Calculated properties

## H at the (11-24)[1-100] symmetric tilt boundary in hexagonal close-packed Ru, at interstitial sites, 1.55 atoms nm⁻² of solute
r2SCAN results
shortest H-Ru distance: 1.89 Å
Bader charge of the H solute: -0.20 e
expansion normal to the boundary, relative to the clean one: 0.03 Å

## a-InGaZnO4 (cooling rate 270 K/ps), O atom (bonded to 1 Ga and 3 Zn; 1.71 Å from the defect) at interstitial H (charge +1; as a hydroxyl; nearest metals Ga at 2.3 Å, Zn at 2.5 Å, Zn at 2.6 Å, Ga at 2.6 Å and Zn at 2.8 Å)
r2SCAN results
remark: not checked against measurements; a learned potential made the glass; includes a lasting rearrangement of the glass; without the cell's charged background, about 0.2 eV higher per unit of positive charge; with the core hole its sign may differ
initial-state O 1s binding-energy shift (relative to its element's mean in the defect-free film): 0.03 eV
initial-state O 1s binding-energy shift (relative to the same atom without the defect): 0.11 eV

## butanal adsorbed on amorphous SiO2 with 4.1 OH per nm², coverage 0.69 per nm², reacted: its O on 1 Si, 1 of its C on 1 O, inserted into a surface bond, and in the surface 1 Si-O bond opened
r2SCAN+rVV10 results
remark: this method missed its lab check; one small patch, and a learned potential made the glass; the surface is metastable, as it has a lower form; other products may be lower
reactive adsorption energy from the gas (negative if exothermic): -1.57 eV

## MoCl4 on Mo(110) with 14.3 preadsorbed Zn atoms per nm², lateral cell area: 1.12 nm²
rev-vdW-DF2 results
remark: this method missed its lab check on clean surfaces
adsorption energy (negative if bound): -2.10 eV

## HfI4 on OH-terminated 4H-SiC(0001), all top-layer Si dangling bonds capped by OH, coverage 1.02 × 10¹⁴ cm⁻², molecular state
ωB97M-V//r2SCAN+rVV10 results
remark: not checked against measurements; an idealized termination
adsorption energy (negative if bound): -1.11 eV

## Si(100)(2×1) with two H atoms per dimer (one on each Si), etch step (*Si)2(*SiH)Si(OH) + H2O(g) + NH3(g) → (*Si)(*SiH)Si(OH)2 + *SiH + NH3(g) (H2O breaking the Si-Si back bond, with NH3 as the proton's relay), 1.18 nm² slab model
HSE06-D3(BJ)//r2SCAN+rVV10 with a ωB97M-V cluster correction results
remark: r2SCAN+rVV10 missed its lab check on barriers; a higher saddle may lie on the way; the saddle covers only a later part of the step; the saddle covers only part of the step
reverse barrier (from the adsorbed products): 1.53 eV

## copper (space group Fm-3m, no. 225), [111] tensile test at a constant confining pressure of 8 GPa, other stresses relaxed, stress and strain measured from the hydrostatically compressed state
r2SCAN results
remark: past the first instability in r2SCAN
volume change (at 12.5% tensile strain): 7.4 %
volume change (at 15% tensile strain): 9.2 %
volume change (at 17.5% tensile strain): 11.0 %
volume change (at 20% tensile strain): 12.8 %
volume change (at 22.5% tensile strain): 14.8 %
volume change (at 25% tensile strain): 16.6 %

## Cu-decorated Σ9 [1-10] (221) symmetrical tilt GB in CsCl-type RuAl (Cu on Al sites), boundary loaded with 3.75 solute atoms per nm²
PBEsol + Landauer transport results
remark: the same calculation in r2SCAN missed its lab check on pure metals' clean boundaries; may not be converged
specific resistance added to the clean boundary's: 0.31 fΩ m²
specific resistance: 1.13 fΩ m²
mean electron reflection probability: 60.9 %
Landauer conductance per area: 0.5393 ×10¹⁵ S/m²

## m-hafnium(IV) oxide, Cu-Si pair (Cu_i–Si_Hf), C1 geometry, q = +3
RPBE at r2SCAN's lattice results
bond length Si-O (the shortest at the defect): 1.673 Å

## a-In-Ga-O (cation ratio In:Ga = 1:2), In atom (with a share of the trapped electrons; neighbours O at 2.32, 2.33, 2.38, 2.43 and 2.61 Å; nearest metal In at 3.11 Å; 3.54 Å from the defect) at interstitial H (charge -1; as a hydroxyl; nearest metals Ga at 2.5 Å, In at 2.6 Å, Ga at 2.7 Å, In at 2.7 Å and In at 3.5 Å)
HSE06 on r2SCAN geometries results
remark: such values missed their lab check, which had only other elements; a learned potential made the glass; metals trap two of the electrons, and in HSE06 such forms are almost never as stable as charge +1; includes a lasting rearrangement of the glass; the sign means little, as η is near 1
quadrupole coupling C_Q of ¹¹⁵In: -230 MHz
field-gradient asymmetry η: 0.92

## bare Rh(111), N atom (in C4H12N2Si; bonded to 2 C and Si, and to Rh of the surface) of reacted SiH2(NMe2)2 (split into C4H12N2Si (on Rh) and 2 × H (on Rh)), coverage 1.01 per nm²
r2SCAN+rVV10 results
remark: other products may be lower
bond length N-C: 1.47 Å
bond length N-Si: 1.81 Å
bond length N-Rh (to the surface): 2.20 Å
height above the adsorbate-free surface's top heavy atom: 2.3 Å

## (-211)-oriented twin boundary within monoclinic ZrO2
PBEsol results
remark: not checked against measurements; a lower structure may exist
grain boundary energy: 1.302 J/m²

## zinc-blende boron nitride, W-on-B substitution (W_B), defect conc. 1E20/cm3, q = +1, 2 unpaired e⁻, excl. free-carrier scattering
PBEsol (partly with r2SCAN force constants) + T-matrix and Boltzmann transport results
remark: the same calculation in r2SCAN missed its lab check on dopants that give free carriers; leaves out scattering by the defect's spin or reorientation; from a small supercell, whose images affect the defect strongly
lattice thermal conductivity at 300 K (with only the defect's mass change): 323 W/(m K)

## short-circuited RuAl(110)/HfO2(001)/RuAl(110) capacitor with a ferroelectric Pca2_1 film, thickness 8 cation planes, CsCl-structured RuAl strained in plane to the ferroelectric, atomically sharp interfaces, monodomain, polarization with respect to the cubic fluorite phase
RPBE on r2SCAN+rVV10 geometries results
remark: the same calculation in HSE06 missed its lab check
electron barrier (interface that the polarization points away from): 1.73 eV
electron barrier (interface that the polarization points toward): 2.16 eV
hole barrier (interface that the polarization points away from): 2.87 eV
hole barrier (interface that the polarization points toward): 2.44 eV

## pristine (100) surface of TiN, reaction Ru(EtCp)2 → C14H17Ru* + H* (by C-H scission, on the surface's metal atoms; Ru(EtCp)2 = bis(ethylcyclopentadienyl)ruthenium) at a full inhibitor layer of butanethiol (bound by BuSH → C4H9S* + ½ H2; 5.6 per nm²), less one molecule per cell,, 1.78 nm² supercell, gas pressure 10 Pa
transition-state theory on optB88-vdW//r2SCAN+rVV10 results
remark: not checked against measurements; from a constrained structure, not a true saddle; the final products' energy is unknown; the inhibitors move aside, over an unknown barrier; the reference layer relaxed to a lower form; with estimated vibrations
log10 of the net rate per site in s⁻¹, ignoring competing reactions (150 °C): -25.1
log10 of the net rate per site in s⁻¹, ignoring competing reactions (250 °C): -20.5
log10 of the net rate per site in s⁻¹, ignoring competing reactions (350 °C): -17.3